Calculated properties

We ran r²SCAN+rVV10 on CdV2O5Cl2 in C2/m and found that its D_calc is 3.70 g/cm3, its formation energy with respect to competing phases is 38 meV/atom and its cohesive energy Ec is 4.95 eV atom⁻¹.

When Ti5Hg3Ga in P63/mcm is calculated with PBE, the D_calc is 9.25 g/cm3, the cohesive energy Ec is 3.37 eV atom⁻¹ and the electronic density of states at the Fermi level N(EF) is 1.37 per eV per atom.

When niobium oxide trifluoride in Cmcm is calculated with r²SCAN, the D_calc is 4.14 g/cm3, the formation energy with respect to competing phases is -36 meV/atom and the cohesive energy Ec is 5.65 eV atom⁻¹.

When the zirconium iridium silicide ZrIrSi in Pnma is calculated with r²SCAN, the D_calc is 10.75 g/cm3, the cohesive energy Ec is 7.03 eV atom⁻¹ and the electronic density of states at the Fermi level N(EF) is 0.56 per eV per atom.

When the uranium manganese iron germanide U2Mn3FeGe4 in C2/m is calculated with r²SCAN, the D_calc is 9.06 g/cm3, the formation energy with respect to competing phases is 21 meV/atom, the cohesive energy Ec is 4.43 eV atom⁻¹ and the electronic density of states at the Fermi level N(EF) is 0.59 per eV per atom.

We ran r²SCAN+D4 on copper difluoride in Pna2_1 and found that its D_calc is 5.01 g/cm3 and its formation energy with respect to competing phases is 12 meV/atom. Experimentally, CuF2 (P21/c) has a density of 4.85 g/cm³.

When intermetallic Sc5Mg3Rh2Cd2 in F-43m is calculated with PBEsol, the D_calc is 4.86 g/cm3 and the electronic density of states at the Fermi level N(EF) is 0.78 per eV per atom.

We ran PBE on potassium tetrathioantimonate in I-43m and found that its D_calc is 2.50 g/cm3, its formation energy with respect to competing phases is 8 meV/atom and its cohesive energy Ec is 3.09 eV atom⁻¹.

When intermetallic Rh4PtGa12 in Amm2 is calculated with r²SCAN, the D_calc is 8.38 g/cm3, the formation energy with respect to competing phases is 49 meV/atom, the cohesive energy Ec is 4.10 eV atom⁻¹ and the electronic density of states at the Fermi level N(EF) is 0.18 per eV per atom.

We ran r²SCAN on huebnerite manganese tungsten oxide and found that its D_calc is 7.33 g/cm3, its formation energy with respect to competing phases is -90 meV/atom and its cohesive energy Ec is 6.06 eV atom⁻¹. Experiment gives it a density of 7.15 g/cm³ (huebnerite).

When the cesium zinc arsenide Cs4ZnAs2 in R-3m is calculated with r²SCAN+rVV10, the D_calc is 4.00 g/cm3, the formation energy with respect to competing phases is -86 meV/atom and the cohesive energy Ec is 2.16 eV atom⁻¹.

We ran r²SCAN on the zirconium vanadium hydride ZrVH4 in P4/mmm and found that its D_calc is 5.12 g/cm3, its formation energy with respect to competing phases is 19 meV/atom, its cohesive energy Ec is 3.72 eV atom⁻¹ and its electronic density of states at the Fermi level N(EF) is 0.20 per eV per atom.